First-principles data

Within r²SCAN, a neutral Ni-on-Ag antisite in Ag2Cu3NiSn2 [Pmm2] (32-atom cell, from the pure elements) is found to have a formation energy of -0.31 eV. Within SOGGA11, a neutral vacant tungsten site (Va_W) (8-fold site) in V-W-Mn compound V4W3Mn [P4/mmm] (32-atom cell, chemical potentials of the pure elements) (remark: doubtful: it includes the strain energy of another functional's geometry) is found to have a formation energy of 2.48 eV. A neutral vacant oxygen site (VO) (site 7 of 7) in sodium pyrosulfate [P-1] (44-atom cell, chemical potentials of the pure elements) was studied in r²SCAN, where its formation energy equals 2.49 eV. Within r²SCAN, a neutral B interstitial in HfZr4TiSi4 [P4/m] (30-atom cell, from the pure elements) is found to have a formation energy of -0.80 eV. Within GGA-PBEsol, neutral hydrogen in an interstitial position (H_i) in silicon [P222_1] (72-atom cell, chemical potentials of the pure elements) is found to have a formation energy of 1.26 eV. A neutral vacant germanium site (VGe) (site 3 of 6) in Ge3Si [P-1] (32-atom cell, Si-rich growth conditions) was studied in MACE-MPA-0 (machine-learned potential), where its formation energy equals 1.80 eV. A neutral vacant palladium site (VPd) (site 2 of 2) in Zr-Pd-Zn compound ZrPd6Zn [P4/mmm] (32-atom cell, chemical potentials of the pure elements) was studied in r²SCAN, where its formation energy equals 1.69 eV. A neutral Pt-on-Bi antisite (next to 1 Bi and 3 Pd) in PtPd3Bi8 [R-3] (24-atom cell, from the pure elements) was studied in r2SCAN+SOC (remark: doubtful: it includes the strain energy of another functional's geometry), where its formation energy equals 1.23 eV.